Hf1 Pd2 Se2 Te4 (P3m1, #156) was studied in PBE+D3(BJ), where its ρ equals 8.185 g/cm³, its ⟨dNN⟩ equals 2.689 Å, its lattice parameter along the a axis equals 3.894 Å, its c-axis lattice parameter equals 16.37 Å and its average nearest-neighbor distance at the 6-coordinate Hf site equals 2.873 Å.
GaAl5Sb6 (Pmm2) was studied in PBEsol, where its ρ equals 4.429 g/cm³, its ⟨dNN⟩ equals 2.664 Å, its lattice parameter along the a axis equals 4.361 Å, its b lattice parameter equals 13.08 Å, its c-axis lattice parameter equals 6.146 Å and its average nearest-neighbor distance at the 4-coordinate Sb site equals 2.667 Å.
Within PBEsol, Cd1 S2 Se1 Zn2 (Imm2, #44) is found to have a ρ of 4.877 g/cm³, a ⟨dNN⟩ of 2.375 Å, a lattice parameter along the a axis of 3.924 Å, a b lattice parameter of 11.95 Å, a c-axis lattice parameter of 5.611 Å and an average nearest-neighbor distance at the 4-coordinate Cd site of 2.566 Å.
Within r2SCAN, Cd2 Mg1 Te3 (Cmc2₁, #36) is found to have a ρ of 5.029 g/cm³, a ⟨dNN⟩ of 2.812 Å, a lattice parameter along the a axis of 4.618 Å, a b lattice parameter of 23.94 Å, a c-axis lattice parameter of 7.552 Å and an average nearest-neighbor distance at the 4-coordinate Te site of 2.827 Å.
Hf2 Si8 Ti3 Zr3 (Pmm2, #25) was studied in PBE, where its ρ equals 6.135 g/cm³, its ⟨dNN⟩ equals 2.656 Å, its lattice parameter along the a axis equals 3.795 Å, its b lattice parameter equals 7.526 Å, its c-axis lattice parameter equals 9.467 Å and its average nearest-neighbor distance at the 12-coordinate Zr site equals 2.959 Å.
Al1 Au1 F12 Pt2 (P-1, #2) was studied in r2SCAN, where its ρ equals 6.657 g/cm³, its ⟨dNN⟩ equals 1.899 Å, its lattice parameter along the a axis equals 4.872 Å, its b lattice parameter equals 5.282 Å, its c-axis lattice parameter equals 9.536 Å and its average nearest-neighbor distance at the 6-coordinate Au site equals 2.334 Å.
Within PBEsol, Cu1 Ti1 (R-3m, #166) is found to have a ρ of 6.687 g/cm³, a ⟨dNN⟩ of 2.660 Å, a lattice parameter along the a axis of 2.660 Å, a c-axis lattice parameter of 13.55 Å and an average nearest-neighbor distance at the 12-coordinate Ti site of 2.695 Å. In the lab, Cu1 Ti1 (amorphous) shows a density of 6.25 g/cm³.
Ca1 O3 Ta1 (Pm-3m, #221) (uniaxial [110] strain of -0.75%) was studied in PBEsol, where its ρ equals 7.058 g/cm³, its ⟨dNN⟩ equals 2.154 Å, its min. Ca–1NN distance equals 2.798 Å, its distance from calcium to the furthest atom in its first coordination sphere equals 2.836 Å and its mean transverse normal strain equals 0.323 %.
In1 N2 Sc1 (P3m1, #156) was studied in PBEsol, where its ρ equals 5.274 g/cm³, its ⟨dNN⟩ equals 2.111 Å, its lattice parameter along the a axis equals 3.535 Å, its c-axis lattice parameter equals 5.463 Å and its average nearest-neighbor distance at the 4-coordinate Sc site equals 2.103 Å.
Cd1 Se2 Zn1 (R-3m, #166) was studied in PBEsol, where its ρ equals 6.900 g/cm³, its ⟨dNN⟩ equals 2.689 Å, its lattice parameter along the a axis equals 3.839 Å, its c-axis lattice parameter equals 18.99 Å and its average nearest-neighbor distance at the 6-coordinate Se site equals 2.725 Å.
Ag1 Ga1 S1 Se1 (P3m1, #156) was studied in PBE+D3(BJ), where its ρ equals 5.090 g/cm³, its ⟨dNN⟩ equals 2.448 Å, its lattice parameter along the a axis equals 3.958 Å, its c-axis lattice parameter equals 13.88 Å and its average nearest-neighbor distance at the 4-coordinate Ag site equals 2.439 Å.
Al3 Ni4 Pt1 (Im-3m, #229) was studied in PBEsol, where its ρ equals 8.793 g/cm³, its ⟨dNN⟩ equals 2.502 Å, its lattice parameter along the a axis equals 5.778 Å and its average nearest-neighbor distance at the 8-coordinate Pt site equals 2.502 Å.